Simulation summary

| compound | space group | system | functional | result |
|---|---|---|---|---|
| monoclinic Y3Ag2Ge4 | #12 | - | r2SCAN | electrons per atom (filled shells, Ge 4p) 3.1; band centre from the Fermi level (filled shells, Ge 4p) -3.16 eV |
| monoclinic Ni8Ir2Ge | #12 | - | r2SCAN | field gradient Vzz (Ge) 1.46 ×10²¹ V/m²; field gradient's asymmetry (Ge) 0.24; quadrupole coupling size (Ge) 6.92 MHz; highest NQR line (Ge) 1.15 MHz |
| Na5AgF6 | C2/m | - | r²SCAN shifted to the HSE06 gap | refractive index at long wavelengths 1.42; electronic permittivity 2.01; refractive index at 589 nm 1.42; birefringence at long wavelengths 0.000; birefringence at 589 nm 0.000; Abbe number 72 |
| tetragonal YPt9Sn2 | #123 | Sn-119 Mossbauer data | r2SCAN | isomer shift against CaSnO3 or SnO2 (Sn) 1.42 mm/s; quadrupole splitting (Sn) 0.04 mm/s; field gradient Vzz (Sn) -0.44 ×10²¹ V/m²; field gradient's asymmetry (Sn) 0.00 |
| tetragonal La6SnSb | #123 | - | r2SCAN | volume 31.8 Å³ per atom |
| rhombohedral In2AsSe | #166 | - | r2SCAN | band centre from the Fermi level (filled shells, As 4p) -3.13 eV; electrons per atom (filled shells, Se 4p) 4.5; band centre from the Fermi level (filled shells, Se 4p) -3.59 eV |
| triclinic C9H14O3 | #2 | - | r²SCAN+rVV10 | electron mass (at 7° from [01−1]) 1.8 m_e; electron mass (at 7° from [011]) 4.7 m_e; electron mass (at 4° from the normal to the bc plane) 9.9 m_e |
| monoclinic Rh2BiSb | #14 | - | r2SCAN | states at the Fermi level 0.43 per eV per atom |